rhombohedral Li2BiNbO6 (R-3) | MACE-MPA-0 (machine-learned potential) | volume 11.9 Å^3/atom
K4CdP2 (R-3m) | PET-OMat-S (machine-learned potential) | volume 36.8 Å^3/atom
rhombohedral Ga2In2PSb3 (R3m) | GGA-PBEsol | volume 29.4 Å^3/atom
rhombohedral Y2ScGaN4 (R3m) | DFT-LDA | volume 12.0 Å^3/atom
monoclinic BiSbTe3 (Cm) | PBEsol+D3(BJ) | volume 30.9 Å^3/atom
rhombohedral HfZrO4 (R-3m), at 3 GPa | GGA-PBEsol | volume 10.6 Å^3/atom
monoclinic Hf3Zr2C2N3 (Cm), -3% equibiaxial strain in (100) | GGA-PBE | volume 11.7 Å^3/atom
monoclinic B3Al3As3Bi2Sb (Cm) | MACE-MPA-0 (machine-learned potential) | volume 21.8 Å^3/atom
rock-salt CsBr (Fm-3m), at 1 GPa | DFT-LDA | volume 41.8 Å^3/atom
monoclinic Ag2In (Cm), -1.2% equibiaxial strain in (001) | DFT-LDA | volume 17.8 Å^3/atom
monoclinic Ge2SiN4 (P2_1/m), +1.6% equibiaxial strain in (001) | DFT-LDA | volume 11.7 Å^3/atom
rhombohedral Ga6AlP7 (R3m) | PET-MAD-S 1.6 (machine-learned potential) | volume 20.3 Å^3/atom
hexagonal La2Au2SnAs (P-6m2), -1% equibiaxial strain in (0001) | CHGNet 0.3.0 (machine-learned potential) | volume 25.4 Å^3/atom
rhombohedral NiRu (R-3m), +1.2% equibiaxial strain in (0001) | CHGNet 0.3.0 (machine-learned potential) | volume 12.8 Å^3/atom
orthorhombic SnGeO4 (Pnc2) | GGA-PBEsol | volume 10.6 Å^3/atom
rhombohedral Ta5W2C7 (R-3m), +2.25% equibiaxial strain in (0001) | PET-OMat-S (machine-learned potential) | volume 11.3 Å^3/atom
Ge2Bi2Te5 (Cm) | GGA-PBE | volume 33.8 Å^3/atom
Cd3Se2Te (P63mc) | GGA-PBEsol | volume 29.9 Å^3/atom
β-Ge3N4 | GGA-PBE | volume 13.0 Å^3/atom
orthorhombic HfSnSiGeO8 (Imm2) | SevenNet-0 (machine-learned potential) | volume 10.7 Å^3/atom
monoclinic CoPt7Si8 (Pm) | GGA-PBE | volume 14.9 Å^3/atom
W5Mo2 (C2/m) | EAM (force field) | volume 15.9 Å^3/atom
orthorhombic SrCr2Ga3 (Cmcm) | GGA-PBE | volume 19.1 Å^3/atom
monoclinic Mg5CdO6 (C2/m) | PET-MAD-S 1.6 (machine-learned potential) | volume 10.0 Å^3/atom